compound	space group	system	method	remark	result
amorphous InGaZnO4	-	O atom (bonded to 3 In; 3.65 Å from the defect) at interstitial H (charge +1; as a hydroxyl; nearest metals Zn at 2.3 Å, Zn at 2.3 Å, Zn at 2.5 Å, In at 2.6 Å and Ga at 2.9 Å)	HSE06 on r2SCAN geometries	such values missed their lab check; a learned potential made the glass	quadrupole coupling C_Q of ¹⁷O 5.33 MHz
activated complex in the gas-phase protolytic reaction between Ni(CH2CHCH2)2 and CH3OH that yields Ni(CH2CHCH2)(CH3O) and CH3CHCH2	-	on the singlet potential energy surface	ωB97X-D3(BJ)	-	H-C distance (forming bond) 1.36 Å; H-C Mayer bond order (forming bond) 0.56
an isolated pair of neutral Cr and In atoms	-	lowest electronic state found, the interaction energy over the bare nuclei's repulsion	scalar-relativistic r2SCAN	not checked against measurements	screening function (1.2 Å apart) 0.00484; screening function (1.3 Å apart) 0.00348; screening function (1.4 Å apart) 0.00249; screening function (1.5 Å apart) 0.00178; screening function (1.6 Å apart) 0.00127; screening function (1.8 Å apart) 0.000592
a-InZnO (In:Zn = 1:1)	-	Zn atom (bonded to 4 O at 1.90 to 2.19 Å), quenched sample no. 2, free of defects	r2SCAN meta-GGA	such values missed their lab check; a learned potential made the glass; the sign means little, as η is near 1	quadrupole coupling C_Q of ⁶⁷Zn 30.6 MHz; field-gradient asymmetry η 0.95
amorphous Ta2O5 with a surface OH concentration of 4.7 per nm²	-	reaction O-H* + ZrCp(NMe2)3 → O-Zr(C5H5)(NMe2)2* + HNMe2 (first ligand exchange), 1.27 nm² supercell	r2SCAN+rVV10	one patch of a glass that a learned potential made	zero-point correction to the adsorption energy before reaction 0.03 eV; zero-point correction to the reaction energy (from the separated reactants to the separated products) 0.06 eV
zinc blende boron phosphide	#216	Cr in an interstitial position, zero net charge	r2SCAN meta-GGA	-	on-site force constant of Cr (in any direction) 25.3 eV/Å²
amorphous SiO2 (4.1 OH/nm²)	-	etch step (*O)3Si(OH) + HF(g) → (*O)3SiF + H2O(g) (HF replacing OH), site with one Si atom initially bonded to four O atoms (1.60, 1.63, 1.64, 1.64 Å), 1.45 nm² surface cell	transition-state theory on rev-vdW-DF2//r2SCAN+rVV10	r2SCAN+rVV10 missed its lab check on barriers; one patch of a glass that a learned potential made; one site of one small amorphous model; the surface is metastable, as it has a lower form	log10 of the rate of crossing the barrier in s⁻¹ (from the gas at 1 Torr, per free site, 25 °C) -9.2; log10 of the rate of crossing the barrier in s⁻¹ (from the gas at 1 Torr, per free site, 250 °C) -4.2; log10 of the rate of crossing the barrier in s⁻¹ (from the gas at 1 Torr, per free site, 600 °C) -1.5; log10 of the rate constant of crossing the barrier in s⁻¹ (from the adsorbed state, 25 °C) -7.0; log10 of the rate constant of crossing the barrier in s⁻¹ (from the adsorbed state, 250 °C) 1.3; log10 of the rate constant of crossing the barrier in s⁻¹ (from the adsorbed state, 600 °C) 5.7
gas-phase abstraction Mo(PhEt)2 + OH → Mo(cyclo[C(CHCH3)CHCHCHCHCH])(PhEt) + H2O	-	PhEt: ethylbenzene	transition-state theory with Eckart tunneling on ωB97M-V//ωB97X-D3(BJ)	not checked against measurements; in ωB97M-V at 300 °C it's limited by collisions, so only an upper bound; overstated, as the saddle lies below the reactants	log10 of the rate constant in cm³ molecule⁻¹ s⁻¹ (100 °C, high-pressure limit) -9.3; log10 of the rate constant in cm³ molecule⁻¹ s⁻¹ (200 °C, high-pressure limit) -9.2; log10 of the rate constant in cm³ molecule⁻¹ s⁻¹ (300 °C, high-pressure limit) -9.2; log10 of the rate constant in cm³ molecule⁻¹ s⁻¹ (400 °C, high-pressure limit) -9.1
HNMe2 adsorbed on bare TiN(100)	-	associative (non-dissociative) adsorption at 0.86 nm⁻²	r2SCAN+rVV10	this method missed its lab check	adsorption energy (negative if bound) -1.15 eV
clean monoclinic ZrO2(-111)	-	ordered monolayer of the amine C4H11N (R-NH2 → RNH2*, R = butyl), 4.51 molecules/nm², 2 per cell	r2SCAN+rVV10 on rev-vdW-DF2 geometries	not checked against measurements	reaction energy per molecule (from the uncoated surface and the gas, negative if favourable) -1.40 eV
amorphous HfO2 with 6.7 OH per nm²	-	reaction [C4H9S]* + Hf(NEtMe)4 → NEtMe* + [C4H9S]Hf(NEtMe)3 (Hf(NEtMe)4 = tetrakis(ethylmethylamido)hafnium) at a full inhibitor layer of butanethiol (bound by BuSH + OH* → C4H9S* + H2O; 3.3 per nm²), less one molecule per cell,, 1.19 nm² cell	rev-vdW-DF2//r2SCAN+rVV10	not checked against measurements; one patch of a glass that a learned potential made; the separated products may be too high	reaction energy (from the separated reactants to the separated products) 1.27 eV
carbon-doped oxide (SiCOH) with one CH3 for every three Si (amorphous Si30C10O55H30 model)	-	one CH4 molecule, TS structure, migration bottleneck in one model cell, d(center–nearest atom) = 1.69 Å in the pristine glass, shortest contact r(H···H) = 1.99 Å	r2SCAN+rVV10	the glass is a bond-switching model; a lower path may be missing	Bader charge of the molecule 0.00 e; longest bond length in the molecule 1.092 Å; largest displacement of an atom of the glass 1.63 Å; strain energy of the glass 0.51 eV
polar orthorhombic (Pca21) Hf0.5Zr0.5O2 with Mg on 3.12% of the cation sites and compensating vacancies on 1.56% of the O sites	-	(001) film at +2% biaxial strain, one quasi-random Zr16Hf15MgO63 cell	DFT-LDA	not checked against measurements	lattice constant a 5.292 Å; lattice constant b 5.096 Å; lattice constant c 4.962 Å
Cl adatom on free-standing monolayer phosphorene	-	-	HSE06 hybrid DFT	-	most stable charge with Fermi level in mid gap 0.00 e; highest stable charge 1 e; lowest stable charge -1 e
Ta2AlC	#194	vacancy-mediated migration of Ru, substituting for Al, as a complex with a vacant Al site	RPBE on r2SCAN geometries	not checked against measurements; the host rearranges differently round the pair and the lone vacancy	solute-vacancy binding energy (positive if they attract) -0.06 eV
Si(001)-(2×1), bare except at the reaction site	-	reaction H* + H* → H2(g) (recombinative desorption) at facing atoms of two dimer rows (Si-H and Ge-H), 2.36 nm² supercell	rev-vdW-DF2//r2SCAN+rVV10	r2SCAN+rVV10 missed its lab check on barriers; a bare dimer is flat rather than buckled in some state; a spin crossing wasn't calculated; a state with two lone dangling bonds may have a lower, spin-polarized form	activation barrier 1.95 eV
Mo(CH3C(CH2)(CH3)N)((CH3)3CN)(N(CH3)2)2 adsorbed on Mo(321)	-	-	rev-vdW-DF2	this method missed its lab check; some starts fell apart, so it may be short-lived	formation energy (against Mo(s), CH4(g), NH3(g) and H2(g)) 5.47 eV
B2 LaMg	-	r2SCAN-optimized geometry	LAK	-	ballistic conductance per area (across the (001) plane) 0.405 ×10¹⁵ S/m²; ballistic conductance per area (across the (110) plane) 0.473 ×10¹⁵ S/m²; ballistic conductance per area (across the (111) plane) 0.502 ×10¹⁵ S/m²
amorphous oxide with a metal composition of In:Ga:Zn = 3:1:2	-	In atom (bonded to 6 O; to 5 O without the defect; 3.97 Å from the defect) at an O vacancy (charge +2; the missing O was bonded to 1 In, 2 Ga and 1 Zn; nearest metals Zn at 2.0 Å, In at 2.1 Å, Ga at 2.2 Å, Ga at 2.3 Å and In at 3.7 Å)	r2SCAN meta-GGA	not checked against measurements; a learned potential made the glass; includes a lasting rearrangement of the glass; without the cell's charged background, about 0.2 eV higher per unit of positive charge; with the core hole its sign may differ	initial-state In 1s binding-energy shift (relative to its element's mean in the defect-free film) -0.13 eV; initial-state In 1s binding-energy shift (relative to the same atom without the defect) 0.20 eV
adsorption system of CH3F on hydroxylated Al2O3(0001) (α phase), 15.3 bridging OH nm^-2	-	associative (non-dissociative) adsorption at 0.73 nm⁻²	HSE06-D3//r2SCAN+rVV10	not checked against measurements	adsorption energy (negative if bound) -0.31 eV
wurtzite GaN	P63mc	Pd on Ga's site, net spin 3 μB at charge 0 and 2 μB at charge -1	r2SCAN meta-GGA	this method missed its lab check	transition level above valence band (0/-1) 1.66 eV; transition level below conduction band (0/-1) 0.70 eV
gas-phase reaction SiCl3(CH2CH2CH3) + Si(OOH)(OSiH3)3 → Si(OSiH3)3(OOSiCl2(CH2CH2CH3)) + HCl	-	second reactant: a molecular model of a hydroperoxide; surface modeled: silica	PW6B95-D3(BJ)//ωB97X-D3(BJ)	not checked against measurements	reaction enthalpy at 298 K -15.4 kJ/mol
gas-phase dissociative ionization e⁻ + MeNH2 → CH3⁺ + NH2 + 2 e⁻	-	parent molecule: methylamine	B2GP-PLYP-D3(BJ)//ωB97X-D3(BJ)	this method's mean absolute error is over its lab check's limit	thermochemical threshold energy at 0 K 13.24 eV
oxygen-transfer redox reaction MoO2Br2(g) + CO(g) → MoOBr2(g) + CO2(g)	-	-	CCSD(T)//ωB97X-D3(BJ)	the same calculation in ωB97M-V missed its lab check on activation energies; its basis overbinds saddles with such heavy atoms, so the barrier is probably too low	activation enthalpy at 298 K (from separated reactants, triplet path) 274.0 kJ/mol